Ca5Bi2O2 (Imma, no. 74) was studied in DFT (r2SCAN), where its net magnetization equals 0.00 μ_B/atom.